Calculated properties

compound & case & theory & vibrational frequency of H in the fixed host (lower of two modes across the path) [cm⁻¹] & vibrational frequency of H in the fixed host (higher of two modes across the path) [cm⁻¹] \\
\hline
saddle point for H migration into the Mo(100) surface & 1.3 × 10¹⁴ H atoms/cm², between the preferred subsurface site in the top 2.15 Å and the preferred site 2.15–4.3 Å deep & rev-vdW-DF2 & 1278 & 2054 \\